DFT results

crystal  symmetry  case  functional  remark  result
κ-AlCFe3  Pm-3m  -  WC  -  net magnetization 0.61 μB/atom
Al5BN3P3  Cm  -  DFT-LDA  -  computed band gap 0.00 eV
Co3Pd3Si2  Pmmm  -  DFT (PBEsol)  -  net magnetization 0.40 μB/atom
In2AlNSb2  I-4m2  -2% biaxial strain in the (001) plane  MACE-MPA-0 (machine-learned potential)  -  volume per atom 25.8 Å3/atom
S2Se2SnZr  P3m1  -  GW (G0W0 from PBE)  -  computed band gap 1.18 eV
InN2Sc  R-3m  -2% biaxial strain in the (0001) plane  DFT (PBE)  without LO-TO splitting  highest phonon wavenumber at q = 0 (without LO–TO splitting) 587 1/cm
MgSiN2 (magnesium silicon nitride)  R3m  +3% biaxial strain in the (0001) plane, other dimensions held  SCAN  -  strain energy 25.52 meV/atom; avg. in-plane stress (+ = tension) 11.49 GPa
S3SeTaW  -  isolated sheet, +1% uniaxial strain in its plane, at right angles to a shortest lattice vector  DFT (PBEsol)  -  density of states within about 0.2 eV of the Fermi energy 0.482 states/eV per atom; strain energy 1.011 meV/atom; in-plane uniaxial stress (+ tensile, − compressive) 1.158 N/m